ωB97M-V//r²SCAN+rVV10 predicts that the reaction O-Mn(iPr-amd)* + H2O + H2O → O-Mn(OH)* + HiPr-amd + H2O (co-reactant's ligand exchange; following O-H* + Mn(iPr-amd)2 → O-Mn(iPr-amd)* + HiPr-amd; the grafted Mn is bonded to one O and one OH of the surface; iPr-amd = N,N'-diisopropylacetamidinato) on α-cristobalite SiO2(101) with 4.9 single Si-OH groups per nm² (1.63 nm² supercell) (remark: not checked against measurements) has a co-adsorption energy of both molecules before reaction (negative if bound) of -1.38 eV, a reaction energy (from the separated reactants to the separated products) of 0.76 eV, a reaction energy (from the separated reactants to the separated products, at the best site found) of 0.55 eV, a reaction energy (from the separated reactants to the adsorbed products, before desorption) of -1.40 eV and a desorption energy of both gaseous products of 2.15 eV.